Compound & Space group & Theory & Formation energy [eV/atom] \\
\hline
Ta4Mo3WN4 & I4mm & PBEsol & -0.90 \\